Simulation summary

1. w-BN, -1.2% uniaxial strain along [1-100]: GFN1-xTB (tight binding) total energy per atom referenced to zero strain 2.351 meV atom⁻¹, uniaxial normal stress (compression negative) -10.69 GPa
2. rhombohedral V2O3, -3% biaxial strain in the (10-10) plane: MACE-MPA-0 (machine-learned potential) total energy per atom referenced to zero strain 14.35 meV atom⁻¹, average of the two in-plane principal stresses (tension taken as positive) -7.289 GPa
3. Hf2CSn MAX phase in P6_3/mmc, +2.25% shear strain between [1-100] and [0001]: PET-OMat-S (machine-learned potential) total energy per atom referenced to zero strain 2.652 meV atom⁻¹, shear component of the stress tensor 2.140 GPa
4. B2PAs in P-4m2, -3.6% uniaxial strain along [100], other dimensions held: PET-MAD-S 1.6 (machine-learned potential) total energy per atom referenced to zero strain 18.70 meV atom⁻¹, uniaxial normal stress (compression negative) -13.88 GPa
5. ZnGaAlS2O2 in C2, +1% biaxial strain in the (001) plane: MACE-MPA-0 (machine-learned potential) total energy per atom referenced to zero strain 1.541 meV atom⁻¹, average of the two in-plane principal stresses (tension taken as positive) 1.431 GPa
6. zinc gallium aluminum oxide Zn2GaAl3O8 in R-3m, +2.4% biaxial strain in the (0001) plane: DFT-PBEsol total energy per atom referenced to zero strain 13.56 meV atom⁻¹, average of the two in-plane principal stresses (tension taken as positive) 9.047 GPa
7. AgF in P63/mmc, +1.2% biaxial strain in the (0001) plane: PET-OMat-S (machine-learned potential) total energy per atom referenced to zero strain 0.356 meV atom⁻¹, average of the two in-plane principal stresses (tension taken as positive) 0.325 GPa
8. Ga2AlNP2 in P3m1, +3% biaxial strain in the (0001) plane: PET-OMAD-S+D3(BJ) (machine-learned potential) total energy per atom referenced to zero strain 17.36 meV atom⁻¹, average of the two in-plane principal stresses (tension taken as positive) 5.392 GPa
9. gallium aluminum arsenide GaAl2As3 in I-4m2, +2.4% biaxial strain in the (110) plane: DFT (LDA) total energy per atom referenced to zero strain 8.695 meV atom⁻¹, average of the two in-plane principal stresses (tension taken as positive) 2.540 GPa
10. Mg6SO3Se2 in P1, +3% biaxial strain in the (100) plane, other dimensions held: DFT (r2SCAN) total energy per atom referenced to zero strain 16.64 meV atom⁻¹, average of the two in-plane principal stresses (tension taken as positive) 4.801 GPa
11. tin silicide SnSi3 in P-6m2, -0.5% uniaxial strain along [0001]: GFN1-xTB (tight binding) total energy per atom referenced to zero strain 0.197 meV atom⁻¹, uniaxial normal stress (compression negative) -0.620 GPa
12. In3GaP3As in Pm, -2.25% biaxial strain in the (001) plane, other dimensions held: DFT (LDA) total energy per atom referenced to zero strain 13.92 meV atom⁻¹, average of the two in-plane principal stresses (tension taken as positive) -4.199 GPa
13. CuInSSe in I2_12_12_1, -2.25% uniaxial strain along [001]: CHGNet 0.3.0 (machine-learned potential) total energy per atom referenced to zero strain 0.475 meV atom⁻¹, uniaxial normal stress (compression negative) -0.284 GPa
14. silver copper titanium telluride Ag2Cu2TiTe4 in I-42m, -1.5% biaxial strain in the (001) plane: PET-MAD-S 1.6 (machine-learned potential) total energy per atom referenced to zero strain 2.246 meV atom⁻¹, average of the two in-plane principal stresses (tension taken as positive) -0.911 GPa
15. zinc sulfide ZnS in P3m1, +2% biaxial strain in the (10-10) plane, other dimensions held: DFT (r2SCAN) total energy per atom referenced to zero strain 8.641 meV atom⁻¹, average of the two in-plane principal stresses (tension taken as positive) 3.385 GPa
16. monoclinic fergusonite LuNbO4, +2% biaxial strain in the (001) plane: DFT (r2SCAN) total energy per atom referenced to zero strain 5.004 meV atom⁻¹, average of the two in-plane principal stresses (tension taken as positive) 2.973 GPa